| compound | system | theory | remark | areal density of C-Hf bonds from electrode to oxide [per nm²] | mean length of C-Hf bonds from electrode to oxide [Å] | areal density of Ta-O bonds from electrode to oxide [per nm²] | mean length of Ta-O bonds from electrode to oxide [Å] |
|---|---|---|---|---|---|---|---|
| stack of monoclinic HfO2(001) between TaC(001) electrodes | at interface 1 | DFT-r2SCAN | one small model of the interface | 4.5 | 2.35 | 9.1 | 2.23 |